Calculated properties

Calculations on Ba2ZnUO6 (Fm-3m) with PBEsol yield a heat of formation of -2.82 eV atom⁻¹.